Simulation summary

With non-SCC DFTB (tight binding), we obtain for high tridymite (SiO2) ((10-10)-plane biaxial strain: +1.6%, cell clamped out of plane) an energy difference ΔE with respect to the unstrained lattice of 9.215 meV atom⁻¹ and an average in-plane normal stress (+ tensile, − compressive) of 5.515 GPa.

With MACE-MPA-0 (machine-learned potential), we obtain for B1 YSe (-1% biaxial strain parallel to (001)) an energy difference ΔE with respect to the unstrained lattice of 3.147 meV atom⁻¹ and an average in-plane normal stress (+ tensile, − compressive) of -2.156 GPa.

With MACE-MPA-0 (machine-learned potential), we obtain for α-HGaO2 (#62) (+1.5% [010] uniaxial strain, lateral dimensions fixed) an energy difference ΔE with respect to the unstrained lattice of 1.586 meV atom⁻¹ and a uniaxial stress σ (positive in tension) of 3.916 GPa.

Calculations on 21R-SiC (under +2.25% shear between [11-20] and [1-100]) with Tersoff (force field) yield an energy difference ΔE with respect to the unstrained lattice of 2.959 meV atom⁻¹ and a shear stress τ of 4.068 GPa.

Calculations on YScGaN3 (#44) ((001)-plane biaxial strain: +3%, cell clamped out of plane) with MACE-MPA-0+D3(BJ) (machine-learned potential) yield an energy difference ΔE with respect to the unstrained lattice of 26.89 meV atom⁻¹ and an average in-plane normal stress (+ tensile, − compressive) of 11.49 GPa.

With PET-OMAD-S (machine-learned potential), we obtain for Ta3Si (#86) (+1.6% axial strain in the [001] direction) an energy difference ΔE with respect to the unstrained lattice of 2.582 meV atom⁻¹ and a uniaxial stress σ (positive in tension) of 3.146 GPa.

Calculations on rhombohedral KNbO3 (R3m) (-1% uniaxial strain along [0001]) with PET-MAD-S 1.6 (machine-learned potential) yield an energy difference ΔE with respect to the unstrained lattice of 0.729 meV atom⁻¹ and a uniaxial stress σ (positive in tension) of -1.835 GPa.

With GFN1-xTB (tight binding), we obtain for In2PAs (I-42d) (+1.5% uniaxial strain along [001], other dimensions held) an energy difference ΔE with respect to the unstrained lattice of 1.483 meV atom⁻¹ and a uniaxial stress σ (positive in tension) of 1.141 GPa.

With PBEsol, we obtain for Na3CuO2 (#72) (-2.4% biaxial strain parallel to (001)) an energy difference ΔE with respect to the unstrained lattice of 7.051 meV atom⁻¹ and an average in-plane normal stress (+ tensile, − compressive) of -3.249 GPa.

Calculations on BaSrZr2O6 (P4/mmm) (-2.4% biaxial strain in the (110) plane, other dimensions held) with rigid-ion Morse (force field) yield an energy difference ΔE with respect to the unstrained lattice of 24.25 meV atom⁻¹ and an average in-plane normal stress (+ tensile, − compressive) of -11.85 GPa.

Calculations on beta-LiAl (-2% biaxial strain parallel to (111)) with MACE-MPA-0 (machine-learned potential) yield an energy difference ΔE with respect to the unstrained lattice of 5.523 meV atom⁻¹ and an average in-plane normal stress (+ tensile, − compressive) of -2.887 GPa.

Calculations on SnGeSi4 (#44) ((001)-plane biaxial strain: +1.5%, cell clamped out of plane) with PET-MAD-S 1.6 (machine-learned potential) yield an energy difference ΔE with respect to the unstrained lattice of 5.274 meV atom⁻¹ and an average in-plane normal stress (+ tensile, − compressive) of 2.390 GPa.

Calculations on NbMoN2 (#164) (-3% biaxial strain parallel to (0001)) with PET-MAD-S 1.6 (machine-learned potential) yield an energy difference ΔE with respect to the unstrained lattice of 33.47 meV atom⁻¹ and an average in-plane normal stress (+ tensile, − compressive) of -17.19 GPa.

With PET-OMAD-S (machine-learned potential), we obtain for Sn2SiGe3 (#8) (+1.5% axial strain in the [010] direction) an energy difference ΔE with respect to the unstrained lattice of 1.247 meV atom⁻¹ and a uniaxial stress σ (positive in tension) of 1.013 GPa.

With MACE-MPA-0 (machine-learned potential), we obtain for HfOs2 Laves phase (+0.75% axial strain in the [11-20] direction) an energy difference ΔE with respect to the unstrained lattice of 0.700 meV atom⁻¹ and a uniaxial stress σ (positive in tension) of 1.781 GPa.

Calculations on Hf2SnGeO8 (#65) (+0.75% biaxial strain parallel to (010)) with PET-MAD-S 1.6 (machine-learned potential) yield an energy difference ΔE with respect to the unstrained lattice of 2.527 meV atom⁻¹ and an average in-plane normal stress (+ tensile, − compressive) of 4.580 GPa.